DFT results

compound; symmetry; theory; lowest optical phonon at the zone centre (negative if imaginary) [cm⁻¹]
Sn2GeSiO8; Cmmm; MACE-MPA-0 (machine-learned potential); 127.4